Simulation summary

Compound; Symmetry; System; Theory; Remark; Relative energy E_rel (reference: P4/nmm structure) [meV per atom]
ordered PbS0.5Se0.5; P4/nmm, No. 129; initialized as orthorhombic Pmn2_1; WC; doubtful: it includes the strain energy of another functional's geometry; -1.46
gamma-AgI; -; starting from the zincblende phase; DFT-LDA; doubtful: it includes the strain energy of another functional's geometry; 9.46
CuO; P63mc, No. 186; -; r2SCAN meta-GGA; doubtful: it includes the strain energy of another functional's geometry; 13.74
SnO; F-43m, No. 216; -; r²SCAN+SOC; doubtful: it includes the strain energy of another functional's geometry; 631.2
L11 NiCu; R-3m, No. 166; -; EAM (force field); -; -41.24
TiCd; Pm-3m; -; GGA-PBEsol; -; 133.3
WS3; P-421m; -; r²SCAN+rVV10; doubtful: it includes the strain energy of another functional's geometry; -149.8
L10 NiFe; P4/mmm; -; PET-OMat-S (machine-learned potential); -; -39.42
FeSe; P63mc, No. 186; -; PET-OMat-S (machine-learned potential); doubtful: it includes the strain energy of another functional's geometry; 345.1
BiOF; Fddd, No. 70; -; SevenNet-l3i5+D3(BJ) (machine-learned potential); -; 21.68
LaTe2; P63/mmc; -; PBE+D3(BJ); -; 408.3